Computed values

| compound | space group | functional | result |
|---|---|---|---|
| Tl₃CuI₄ | #217 | r2SCAN meta-GGA | high-frequency relative permittivity 6.27 |
| La₂SiI | #166 | r2SCAN meta-GGA | density 5.37 g/cm³; energy of cohesion 4.64 eV/atom; total DOS at the Fermi energy 0.495 per eV per atom |